Calculated properties

Y3Rh2Cu (P-3m1) / DFT (r2SCAN) / bulk modulus: 101 GPa
Na2Cd3Cl8 (R-3m) / DFT (r2SCAN) / bulk modulus: 25 GPa
Cr3Sr2As2O2 (No. 139) / DFT (r2SCAN) / bulk modulus: 76 GPa
Pt2Bi2O7 (No. 227) / DFT (r2SCAN) / bulk modulus: 199 GPa